Relaxed structures from a DFT study of Ta on Al's site in Al2O3 (R-3c)

They can include metastable forms and reference structures, such as a clean host or a free molecule. Learned potentials proposed many of the starting structures, and made any amorphous part.

A periodic cell (Al75O114Ta, charge +1, net moment 1 μB), relaxed in HSE06:
190
Lattice="4.7596 10.9917 -4.3321 7.1393 -9.6178 -4.3321 -11.8989 -1.374 -4.3321" pbc="T T T"
Al 0.002 0.004 -11.087
Al 0.007 -2.753 -10.598
Al -2.376 1.386 -10.602
Al 2.381 1.373 -10.589
O -3.107 -2.861 -9.757
O -0.723 -1.259 -9.759
O -3.31 0.008 -9.765
O -0.72 1.269 -9.761
O -0.926 4.122 -9.754
O -3.112 -5.382 -9.748
O -0.924 -4.121 -9.749
O 1.651 -2.861 -9.749
O 4.032 -1.262 -9.747
O 1.461 -0.003 -9.749
O 6.218 -0.001 -9.75
O 4.03 1.26 -9.745
O -3.108 2.859 -9.749
O 1.653 2.853 -9.745
O -3.116 5.38 -9.749
Al -2.381 -1.36 -9.005
Al -4.768 -5.499 -8.908
Al 0.002 -5.494 -8.907
Al 2.387 -1.38 -8.907
Al 7.137 -1.377 -8.907
Al 4.759 2.746 -8.902
Al -4.758 2.757 -8.909
Al 0.003 2.756 -8.914
Al -2.404 6.866 -8.904
Al -4.787 0.014 -8.454
Al -4.759 -8.243 -8.422
Al -2.386 -4.144 -8.447
Al 2.39 -4.126 -8.432
Al 0.032 0.015 -8.447
Al 4.758 0 -8.421
Al 9.519 0 -8.427
Al -2.382 4.141 -8.439
Al 2.38 4.102 -8.42
Al -4.764 8.248 -8.421
O -3.837 -9.616 -7.584
O -6.412 -8.355 -7.587
O -1.658 -8.353 -7.578
O -4.032 -6.758 -7.58
O 0.724 -6.757 -7.578
O -6.219 -5.497 -7.588
O -1.459 -5.491 -7.578
O 3.306 -5.498 -7.584
O -4.033 -4.238 -7.583
O 0.741 -4.247 -7.588
O 5.49 -4.233 -7.583
O -6.441 -2.643 -7.587
O -1.618 -2.635 -7.606
O 3.11 -2.637 -7.587
O 7.869 -2.634 -7.583
O -3.905 -1.425 -7.641
O 0.923 -1.374 -7.581
O 5.682 -1.374 -7.584
O 10.442 -1.373 -7.584
O -6.412 -0.112 -7.579
O 3.109 -0.114 -7.58
O 7.869 -0.112 -7.585
O -1.644 -0.039 -7.642
O -4.026 1.478 -7.578
O 0.734 1.491 -7.579
O 5.487 1.487 -7.585
O 10.247 1.486 -7.586
O -6.213 2.746 -7.578
O 3.305 2.744 -7.578
O 8.062 2.748 -7.588
O -1.442 2.783 -7.597
O -4.029 4.006 -7.584
O 0.734 4.008 -7.577
O 5.488 4.009 -7.578
O -6.411 5.607 -7.582
O -1.655 5.611 -7.58
O 3.11 5.597 -7.576
O -3.842 6.87 -7.583
O 0.918 6.853 -7.556
O -6.413 8.132 -7.584
O -1.662 8.132 -7.577
O -4.033 9.732 -7.578
Al 9.521 -2.75 -6.753
Al 7.135 1.376 -6.758
Al -2.368 1.481 -6.774
Al -7.142 -6.868 -6.747
Al -2.384 -6.871 -6.735
Al 2.375 -6.863 -6.732
Al -4.837 -2.803 -6.746
Al 0.077 -2.781 -6.736
Al 4.761 -2.749 -6.744
Al -7.141 1.376 -6.736
Al 2.388 1.373 -6.736
Al -4.759 5.496 -6.744
Al -0.006 5.487 -6.73
Al 4.761 5.49 -6.731
Al -2.39 9.616 -6.729
Al -4.761 -5.511 -6.256
Al -0.003 -5.507 -6.255
Al 4.761 -5.495 -6.256
Al -7.151 -1.366 -6.258
Al 2.393 -1.369 -6.257
Al 7.13 -1.375 -6.265
Al -9.52 2.749 -6.256
Al -4.771 2.753 -6.255
Al 0.022 2.754 -6.257
Al 4.76 2.751 -6.257
Al -2.38 6.87 -6.256
Al 7.136 6.87 -6.257
Al 2.379 -9.613 -6.234
Ta -2.418 -1.348 -6.211
Al 2.373 6.865 -6.24
O 4.033 -9.731 -5.421
O 1.648 -8.131 -5.41
O 6.41 -8.134 -5.421
O -0.924 -6.873 -5.412
O 3.837 -6.869 -5.418
O -3.111 -5.628 -5.408
O 1.649 -5.611 -5.415
O 6.411 -5.61 -5.415
O -5.528 -4.031 -5.42
O -0.725 -4.004 -5.42
O 4.035 -4.013 -5.417
O -3.37 -2.892 -5.382
O 1.489 -2.766 -5.42
O -8.066 -2.742 -5.413
O 6.217 -2.747 -5.417
O -10.247 -1.483 -5.408
O -5.481 -1.495 -5.42
O -0.597 -1.492 -5.371
O 4.033 -1.488 -5.419
O -7.869 0.116 -5.41
O 1.669 0.12 -5.411
O 6.402 0.117 -5.428
O -3.178 0.194 -5.374
O -10.441 1.375 -5.414
O -5.692 1.379 -5.407
O -0.937 1.367 -5.428
O 3.844 1.378 -5.413
O -7.872 2.641 -5.411
O 1.657 2.636 -5.409
O 6.412 2.641 -5.416
O -3.103 2.656 -5.422
O -5.488 4.235 -5.417
O -0.724 4.23 -5.414
O 4.033 4.234 -5.411
O -3.303 5.499 -5.418
O 1.458 5.492 -5.404
O 6.215 5.497 -5.413
O -0.731 6.754 -5.412
O 4.029 6.758 -5.416
O 1.649 8.358 -5.417
O 6.411 8.356 -5.414
O 3.834 9.617 -5.42
Al 4.759 -8.241 -4.578
Al 2.391 -4.135 -4.572
Al -9.522 0.001 -4.57
Al 4.754 -0.004 -4.578
Al -2.374 4.141 -4.573
Al 2.383 4.124 -4.568
Al 4.761 8.243 -4.577
Al -2.363 -4.18 -4.534
Al -4.839 0.009 -4.518
Al 0.046 0.035 -4.542
Al 2.377 -6.872 -4.09
Al -4.785 -2.785 -4.066
Al 0.027 -2.754 -4.065
Al 4.747 -2.757 -4.101
Al -7.162 1.389 -4.087
Al -2.383 1.416 -4.059
Al 2.397 1.384 -4.088
Al 0.005 5.496 -4.087
Al 4.761 5.495 -4.089
O 3.108 -5.387 -3.252
O -1.653 -2.86 -3.261
O -4.034 -1.27 -3.268
O -1.465 0.001 -3.27
O 0.925 -4.129 -3.245
O 3.106 -2.864 -3.248
O 0.74 -1.255 -3.229
O -6.232 0.005 -3.24
O 3.302 0.005 -3.246
O -4.04 1.265 -3.236
O 0.734 1.269 -3.249
O -1.643 2.87 -3.245
O 3.112 2.864 -3.245
O 0.926 4.123 -3.244
O 3.111 5.384 -3.248
Al -2.381 -1.377 -2.403
Al 2.388 -1.374 -2.399
Al 0.007 2.754 -2.399
Al 0.006 -0.003 -1.912

A periodic cell (Al75O114Ta, charge +2), relaxed in HSE06:
190
Lattice="4.7596 10.9917 -4.3321 7.1393 -9.6178 -4.3321 -11.8989 -1.374 -4.3321" pbc="T T T"
Al 0.003 0.004 -11.093
Al 0.011 -2.759 -10.603
Al -2.377 1.39 -10.603
Al 2.379 1.374 -10.589
O -3.113 -2.867 -9.754
O -0.721 -1.262 -9.754
O -3.307 0.007 -9.754
O -0.923 4.125 -9.754
O -3.109 5.386 -9.753
O -3.115 -5.382 -9.748
O -0.925 -4.122 -9.747
O 1.651 -2.864 -9.748
O 4.032 -1.264 -9.745
O 1.458 -0.006 -9.748
O 6.217 -0.002 -9.749
O -0.728 1.26 -9.747
O 4.028 1.259 -9.743
O -3.106 2.862 -9.748
O 1.65 2.857 -9.745
Al -2.38 -1.374 -9.05
Al -4.773 -5.499 -8.911
Al 0.006 -5.502 -8.914
Al 2.388 -1.384 -8.911
Al 7.135 -1.377 -8.909
Al 4.76 2.743 -8.901
Al -4.756 2.76 -8.911
Al 0.001 2.757 -8.914
Al -2.4 6.869 -8.905
Al -2.387 -4.162 -8.457
Al -4.791 0.025 -8.457
Al 0.037 0.014 -8.457
Al -4.759 -8.24 -8.419
Al 2.399 -4.133 -8.442
Al 4.755 -0.001 -8.419
Al 9.518 0 -8.423
Al -2.381 4.145 -8.442
Al 2.381 4.095 -8.418
Al -4.762 8.246 -8.421
O -3.839 -9.614 -7.581
O -6.411 -8.354 -7.583
O -1.659 -8.354 -7.577
O 0.725 -6.764 -7.579
O -4.031 -6.75 -7.579
O -6.216 -5.487 -7.584
O -1.456 -5.492 -7.576
O 3.309 -5.504 -7.588
O 0.752 -4.265 -7.596
O -4.026 -4.22 -7.575
O 5.488 -4.231 -7.585
O -6.45 -2.641 -7.596
O -1.606 -2.643 -7.606
O 3.099 -2.639 -7.584
O 7.867 -2.634 -7.585
O -3.867 -1.41 -7.606
O 0.907 -1.376 -7.575
O 5.679 -1.374 -7.583
O 10.441 -1.373 -7.581
O -6.409 -0.116 -7.576
O -1.669 -0.069 -7.606
O 3.1 -0.116 -7.579
O 7.869 -0.113 -7.581
O -4.023 1.474 -7.575
O 0.723 1.485 -7.576
O 5.485 1.483 -7.581
O 10.246 1.485 -7.581
O -6.21 2.743 -7.579
O 3.304 2.74 -7.577
O 8.064 2.747 -7.585
O -1.443 2.783 -7.596
O -4.025 4.004 -7.584
O 0.735 4.01 -7.579
O 5.489 4.004 -7.578
O -6.41 5.606 -7.583
O -1.649 5.618 -7.588
O 3.115 5.595 -7.574
O -3.84 6.869 -7.585
O 0.93 6.868 -7.579
O -6.413 8.13 -7.585
O -1.669 8.135 -7.576
O -4.037 9.731 -7.578
Al -4.873 -2.807 -6.765
Al 0.107 -2.816 -6.765
Al 9.52 -2.754 -6.761
Al 7.133 1.375 -6.761
Al -2.375 1.501 -6.765
Al -7.139 -6.866 -6.749
Al -2.382 -6.873 -6.736
Al 2.377 -6.867 -6.735
Al 4.755 -2.75 -6.749
Al -7.141 1.377 -6.736
Al 2.382 1.374 -6.736
Al -4.757 5.493 -6.749
Al -0.002 5.492 -6.735
Al 4.766 5.481 -6.725
Al -2.397 9.619 -6.725
Al -4.755 -5.512 -6.257
Al -0.002 -5.521 -6.257
Al 4.758 -5.495 -6.256
Al -7.161 -1.361 -6.257
Al 2.391 -1.362 -6.257
Al 7.123 -1.379 -6.271
Al -9.52 2.748 -6.256
Al 4.759 2.748 -6.256
Al -4.777 2.752 -6.257
Al 0.022 2.759 -6.257
Al -2.381 6.869 -6.256
Al 7.14 6.869 -6.256
Al 2.376 -9.616 -6.23
Ta -2.38 -1.374 -6.223
Al 2.379 6.866 -6.23
O 4.032 -9.732 -5.42
O 1.649 -8.132 -5.412
O 6.408 -8.132 -5.417
O -0.926 -6.873 -5.409
O 3.835 -6.871 -5.421
O -3.105 -5.613 -5.409
O 1.647 -5.61 -5.417
O 6.408 -5.608 -5.413
O -5.493 -4.01 -5.416
O -0.723 -3.989 -5.426
O 4.028 -4.012 -5.421
O -3.3 -2.815 -5.397
O 1.459 -2.752 -5.416
O -8.062 -2.744 -5.417
O 6.213 -2.747 -5.416
O -10.247 -1.485 -5.412
O -5.473 -1.502 -5.426
O -0.673 -1.45 -5.397
O 4.027 -1.488 -5.422
O -7.87 0.116 -5.409
O -3.169 0.143 -5.397
O 1.653 0.118 -5.409
O 6.411 0.114 -5.415
O -10.443 1.377 -5.411
O -5.689 1.373 -5.409
O -0.945 1.368 -5.426
O 3.839 1.375 -5.413
O -7.871 2.638 -5.413
O -3.107 2.64 -5.416
O 1.655 2.635 -5.409
O 6.414 2.64 -5.415
O -5.486 4.232 -5.422
O -0.726 4.231 -5.417
O 4.034 4.233 -5.411
O -3.301 5.494 -5.421
O 1.457 5.494 -5.412
O 6.217 5.498 -5.413
O -0.728 6.757 -5.421
O 4.031 6.759 -5.417
O 1.651 8.358 -5.42
O 6.41 8.357 -5.421
O 3.834 9.617 -5.42
Al 4.758 -8.24 -4.577
Al 2.39 -4.139 -4.572
Al -9.524 0.001 -4.569
Al 4.75 -0.003 -4.582
Al -2.371 4.139 -4.572
Al 2.383 4.125 -4.569
Al 4.763 8.242 -4.577
Al -2.345 -4.199 -4.516
Al -4.844 0.008 -4.516
Al 0.048 0.068 -4.516
Al 2.378 -6.873 -4.089
Al 4.739 -2.76 -4.11
Al -7.164 1.385 -4.086
Al 2.401 1.389 -4.086
Al 0.003 5.496 -4.089
Al 4.762 5.493 -4.087
Al -4.803 -2.772 -4.047
Al 0.041 -2.773 -4.047
Al -2.38 1.423 -4.047
O 3.11 -5.386 -3.253
O -1.643 -2.854 -3.27
O 3.098 -2.862 -3.256
O -4.031 -1.273 -3.27
O -1.467 0.004 -3.27
O 0.928 -4.139 -3.244
O 0.726 -1.255 -3.247
O -6.232 0 -3.242
O 3.298 0.006 -3.247
O -4.037 1.256 -3.247
O 0.735 1.274 -3.241
O -1.64 2.873 -3.244
O 3.113 2.865 -3.244
O 0.926 4.125 -3.246
O 3.111 5.383 -3.249
Al -2.38 -1.374 -2.394
Al 2.383 -1.374 -2.403
Al 0.008 2.761 -2.393
Al 0.003 0.001 -1.898

A periodic cell (Al75O114Ta, charge +1, net moment 1 μB), relaxed in HSE06:
190
Lattice="4.7596 10.9917 -4.3321 7.1393 -9.6178 -4.3321 -11.8989 -1.374 -4.3321" pbc="T T T"
Al 0.003 0.002 -11.091
Al 0.008 -2.758 -10.603
Al -2.376 1.382 -10.598
Al 2.381 1.371 -10.59
O -0.921 -4.133 -9.762
O -3.109 -2.867 -9.759
O -0.718 -1.26 -9.766
O -3.304 -0.001 -9.757
O -0.72 1.267 -9.761
O -0.926 4.121 -9.752
O -3.114 5.381 -9.75
O -3.113 -5.386 -9.749
O 1.65 -2.861 -9.749
O 4.033 -1.262 -9.746
O 1.46 -0.004 -9.749
O 6.218 0.001 -9.749
O 4.03 1.26 -9.744
O -3.108 2.859 -9.749
O 1.651 2.851 -9.745
Al -2.368 -1.38 -9.006
Al -4.769 -5.499 -8.908
Al 0.005 -5.503 -8.914
Al 2.386 -1.38 -8.909
Al 7.138 -1.375 -8.909
Al 4.759 2.743 -8.9
Al -4.759 2.756 -8.908
Al -0.001 2.754 -8.911
Al -2.397 6.866 -8.905
Al 0.025 0.017 -8.454
Al -4.759 -8.243 -8.422
Al -2.383 -4.158 -8.448
Al 2.397 -4.13 -8.439
Al -4.776 0.016 -8.447
Al 4.758 -0.001 -8.422
Al 9.518 0 -8.427
Al -2.382 4.136 -8.434
Al 2.379 4.101 -8.421
Al -4.76 8.247 -8.422
O -3.836 -9.618 -7.585
O -6.411 -8.356 -7.585
O -1.657 -8.357 -7.578
O -4.033 -6.758 -7.58
O 0.724 -6.762 -7.577
O -6.219 -5.497 -7.587
O -1.456 -5.503 -7.58
O 3.307 -5.494 -7.58
O 0.752 -4.265 -7.597
O -4.031 -4.235 -7.582
O 5.491 -4.231 -7.583
O -1.592 -2.679 -7.643
O -6.428 -2.641 -7.588
O 3.104 -2.637 -7.584
O 7.869 -2.634 -7.585
O -3.853 -1.403 -7.607
O 0.913 -1.374 -7.579
O 5.681 -1.374 -7.583
O 10.442 -1.374 -7.586
O -6.406 -0.113 -7.579
O 3.104 -0.115 -7.579
O 7.869 -0.113 -7.585
O -1.661 -0.028 -7.642
O -4.034 1.489 -7.584
O 0.729 1.486 -7.579
O 5.486 1.483 -7.58
O 10.247 1.485 -7.585
O -6.217 2.749 -7.581
O 3.304 2.742 -7.577
O 8.063 2.746 -7.583
O -1.449 2.777 -7.588
O -4.031 4.012 -7.588
O 0.733 4.007 -7.578
O 5.487 4.006 -7.577
O -6.409 5.608 -7.587
O -1.654 5.612 -7.581
O 3.111 5.599 -7.582
O -3.839 6.871 -7.584
O 0.922 6.856 -7.561
O -6.411 8.131 -7.588
O -1.659 8.133 -7.577
O -4.032 9.73 -7.578
Al 0.086 -2.812 -6.775
Al 9.522 -2.752 -6.755
Al 7.137 1.373 -6.754
Al -7.141 -6.871 -6.745
Al -2.385 -6.877 -6.736
Al 2.375 -6.861 -6.73
Al -4.827 -2.799 -6.736
Al 4.759 -2.749 -6.744
Al -7.139 1.377 -6.735
Al 2.383 1.374 -6.736
Al -2.389 1.468 -6.747
Al -4.757 5.497 -6.748
Al -0.004 5.489 -6.732
Al 4.761 5.486 -6.731
Al -2.386 9.618 -6.732
Al -4.762 -5.51 -6.257
Al -0.006 -5.518 -6.258
Al 4.759 -5.496 -6.257
Al -7.148 -1.366 -6.255
Al 2.39 -1.367 -6.256
Al 7.131 -1.378 -6.267
Al -9.521 2.747 -6.258
Al 4.761 2.747 -6.256
Al -4.772 2.756 -6.256
Al 0.012 2.754 -6.259
Al -2.378 6.872 -6.258
Al 7.139 6.868 -6.257
Al 2.379 -9.61 -6.241
Ta -2.338 -1.354 -6.211
Al 2.374 6.866 -6.244
O 4.033 -9.73 -5.418
O 1.647 -8.131 -5.405
O 6.409 -8.133 -5.418
O -0.926 -6.876 -5.41
O 3.835 -6.866 -5.412
O -3.111 -5.628 -5.411
O 1.645 -5.61 -5.414
O 6.409 -5.609 -5.415
O -5.52 -4.029 -5.421
O -0.728 -3.995 -5.429
O 4.033 -4.011 -5.418
O -3.374 -2.86 -5.371
O 1.471 -2.763 -5.423
O -8.064 -2.745 -5.416
O 6.215 -2.748 -5.417
O -10.246 -1.484 -5.41
O -5.485 -1.492 -5.421
O -0.623 -1.468 -5.374
O 4.031 -1.487 -5.418
O -7.87 0.114 -5.412
O 1.661 0.118 -5.408
O 6.412 0.112 -5.417
O -3.2 0.242 -5.382
O -10.443 1.375 -5.413
O -5.699 1.386 -5.409
O -0.934 1.371 -5.421
O 3.843 1.375 -5.412
O -7.875 2.638 -5.414
O 1.655 2.634 -5.411
O 6.414 2.637 -5.417
O -3.107 2.681 -5.42
O -5.487 4.236 -5.422
O -0.722 4.234 -5.413
O 4.032 4.233 -5.414
O -3.302 5.504 -5.417
O 1.459 5.493 -5.409
O 6.214 5.496 -5.416
O -0.729 6.757 -5.414
O 4.029 6.759 -5.421
O 1.652 8.358 -5.421
O 6.411 8.355 -5.419
O 3.835 9.616 -5.421
Al 4.758 -8.24 -4.576
Al 2.393 -4.137 -4.574
Al -9.521 0.001 -4.571
Al 4.76 -0.004 -4.576
Al -2.371 4.144 -4.572
Al 2.382 4.123 -4.571
Al 4.762 8.242 -4.579
Al -2.373 -4.179 -4.543
Al -4.819 0.014 -4.535
Al 0.048 0.064 -4.519
Al 2.377 -6.875 -4.087
Al -4.779 -2.769 -4.065
Al 0.037 -2.767 -4.059
Al 4.751 -2.756 -4.1
Al -7.157 1.383 -4.088
Al -2.4 1.414 -4.067
Al 2.404 1.385 -4.088
Al 0.005 5.497 -4.089
Al 4.76 5.494 -4.091
O 3.108 -5.387 -3.251
O -1.647 -2.854 -3.27
O 3.104 -2.863 -3.253
O -4.031 -1.261 -3.262
O -1.463 0.006 -3.269
O 3.109 5.382 -3.253
O 0.927 -4.135 -3.246
O 0.736 -1.256 -3.237
O -6.228 0.003 -3.244
O 3.305 0.003 -3.246
O -4.044 1.274 -3.224
O 0.74 1.272 -3.241
O -1.646 2.869 -3.245
O 3.114 2.864 -3.246
O 0.925 4.122 -3.246
Al -2.382 -1.372 -2.404
Al 2.388 -1.374 -2.401
Al 0.003 2.757 -2.398
Al 0.004 -0.002 -1.903

A periodic cell (Al75O114Ta, net moment 2 μB), relaxed in HSE06:
190
Lattice="4.7596 10.9917 -4.3321 7.1393 -9.6178 -4.3321 -11.8989 -1.374 -4.3321" pbc="T T T"
Ta 0.019 0.015 -11.127
Al 0.005 -2.809 -10.582
Al -2.426 1.385 -10.601
Al 2.427 1.4 -10.578
O -3.109 -5.378 -9.751
O 6.214 -0.004 -9.752
O -0.928 -4.14 -9.739
O -3.114 -2.861 -9.746
O 1.657 -2.866 -9.741
O -0.732 -1.329 -9.674
O 4.04 -1.269 -9.745
O -3.311 -0.003 -9.745
O -0.786 1.295 -9.671
O 4.055 1.267 -9.741
O -3.118 2.869 -9.745
O 1.654 2.866 -9.743
O -0.919 4.124 -9.746
O -3.104 5.381 -9.75
O 1.55 0.037 -9.643
Al -4.756 -5.476 -8.906
Al 0.003 -5.504 -8.899
Al -2.397 -1.382 -8.886
Al 2.406 -1.388 -8.879
Al 7.125 -1.379 -8.907
Al -4.763 2.747 -8.903
Al 0.002 2.767 -8.881
Al 4.765 2.754 -8.9
Al -2.366 6.858 -8.906
Al -4.778 -8.189 -8.455
Al -2.378 -4.123 -8.419
Al 2.38 -4.128 -8.423
Al -4.764 0.003 -8.425
Al 0.015 -0.004 -8.355
Al 4.763 0.002 -8.418
Al 9.484 -0.025 -8.446
Al -2.38 4.118 -8.422
Al 2.385 4.124 -8.424
Al -4.713 8.228 -8.441
O 10.031 1.505 -7.655
O -3.74 -9.435 -7.637
O -6.417 -8.352 -7.58
O -1.596 -8.328 -7.573
O -4.028 -6.728 -7.589
O 0.738 -6.75 -7.582
O -6.217 -5.492 -7.582
O -1.454 -5.493 -7.578
O 3.305 -5.496 -7.581
O -4.032 -4.223 -7.584
O 0.729 -4.232 -7.578
O 5.488 -4.234 -7.582
O -6.411 -2.636 -7.58
O -1.66 -2.645 -7.56
O 3.11 -2.643 -7.576
O 7.863 -2.638 -7.584
O -3.839 -1.371 -7.579
O 0.933 -1.38 -7.553
O 5.675 -1.38 -7.582
O 10.442 -1.378 -7.576
O -6.412 -0.115 -7.58
O -1.649 -0.117 -7.562
O 7.84 -0.123 -7.589
O -4.027 1.484 -7.58
O 0.729 1.493 -7.554
O 5.484 1.489 -7.578
O -6.213 2.735 -7.582
O 3.3 2.746 -7.578
O -1.457 2.76 -7.561
O 8 2.786 -7.574
O -4.029 4.004 -7.58
O 0.734 4.012 -7.578
O 5.474 4.016 -7.582
O -6.414 5.548 -7.57
O -1.642 5.602 -7.584
O 3.106 5.611 -7.581
O -3.816 6.853 -7.586
O 0.922 6.869 -7.583
O -6.33 7.96 -7.632
O -1.648 8.128 -7.584
O -4.03 9.736 -7.574
O 3.129 -0.12 -7.55
Al -7.138 -6.866 -6.738
Al -2.376 -6.864 -6.743
Al 2.383 -6.869 -6.74
Al -0.001 -2.754 -6.729
Al 4.76 -2.75 -6.737
Al -4.76 -2.745 -6.739
Al 9.509 -2.747 -6.739
Al -7.138 1.371 -6.74
Al -2.38 1.376 -6.734
Al 2.388 1.372 -6.729
Al 7.131 1.376 -6.744
Al -4.754 5.487 -6.741
Al 0.004 5.495 -6.739
Al 4.756 5.498 -6.739
Al -2.374 9.61 -6.736
Al 2.364 -9.617 -6.271
Al -4.756 -5.494 -6.261
Al 0.001 -5.495 -6.254
Al 4.758 -5.492 -6.263
Al -7.137 -1.375 -6.261
Al 7.134 -1.37 -6.261
Al -4.757 2.745 -6.257
Al 4.758 2.748 -6.254
Al -9.511 2.76 -6.268
Al -2.377 6.863 -6.26
Al 2.377 6.869 -6.262
Al 7.144 6.86 -6.265
Al -2.378 -1.377 -6.246
Al 2.383 -1.374 -6.24
Al 0 2.748 -6.243
O 4.002 -9.734 -5.462
O -10.433 1.398 -5.453
O 1.645 -8.125 -5.424
O 6.407 -8.127 -5.407
O -0.921 -6.865 -5.408
O 3.83 -6.862 -5.423
O -3.107 -5.605 -5.416
O 1.65 -5.602 -5.414
O 6.41 -5.593 -5.42
O -5.484 -4.011 -5.418
O -0.727 -4.01 -5.41
O 4.032 -4.01 -5.417
O -8.054 -2.752 -5.414
O -3.304 -2.749 -5.413
O 1.458 -2.748 -5.406
O 6.215 -2.743 -5.417
O -10.253 -1.481 -5.389
O -5.489 -1.488 -5.42
O -0.727 -1.487 -5.405
O 4.032 -1.489 -5.407
O -7.86 0.114 -5.419
O -3.106 0.111 -5.413
O 1.652 0.112 -5.403
O 6.406 0.112 -5.415
O -5.678 1.371 -5.415
O -0.922 1.374 -5.406
O 3.837 1.375 -5.407
O -7.86 2.638 -5.421
O -3.107 2.635 -5.412
O 1.652 2.636 -5.408
O 6.404 2.635 -5.407
O -5.483 4.228 -5.408
O -0.727 4.235 -5.412
O 4.027 4.232 -5.414
O -3.299 5.492 -5.417
O 1.457 5.497 -5.419
O 6.215 5.49 -5.42
O -0.73 6.754 -5.418
O 4.028 6.75 -5.419
O 6.424 8.341 -5.444
O 1.642 8.35 -5.417
O 3.835 9.618 -5.402
Al 4.718 -8.248 -4.597
Al -2.38 -4.122 -4.573
Al 2.383 -4.117 -4.573
Al -9.5 0.04 -4.587
Al -4.755 -0.006 -4.578
Al 0 0 -4.564
Al 4.76 -0.001 -4.571
Al -2.379 4.121 -4.574
Al 2.375 4.123 -4.575
Al 4.772 8.214 -4.589
Al 2.36 -6.852 -4.092
Al -4.759 -2.751 -4.095
Al 0 -2.749 -4.085
Al 4.76 -2.746 -4.092
Al -7.116 1.381 -4.092
Al -2.381 1.375 -4.089
Al 2.382 1.375 -4.086
Al -0.002 5.497 -4.095
Al 4.757 5.473 -4.091
O 3.109 -5.376 -3.252
O 0.921 -4.125 -3.251
O 3.113 -2.859 -3.256
O -4.035 -1.267 -3.265
O -6.213 -0.006 -3.254
O -4.036 1.266 -3.258
O 3.114 2.862 -3.254
O 0.921 4.127 -3.261
O 3.103 5.384 -3.252
O -1.653 -2.857 -3.245
O 0.727 -1.261 -3.241
O -1.456 0.002 -3.247
O 3.299 -0.002 -3.241
O 0.73 1.26 -3.245
O -1.648 2.86 -3.247
Al -2.391 -1.367 -2.416
Al 2.377 -1.383 -2.411
Al 0.01 2.752 -2.418
Al -0.003 0.002 -1.919
